First-principles data

Calculations on cubic ZrCo₄Cd [No. 216] with DFT (r2SCAN) yield an energy above competing phases of 50 meV/atom and a states at Fermi level of 1.13 per eV per atom.

Calculations on PdPtZn2 [I4/mmm] with DFT (r2SCAN) yield an energy above competing phases of 15 meV/atom, a cohesive energy of 3.79 eV/atom and a states at Fermi level of 0.28 per eV per atom.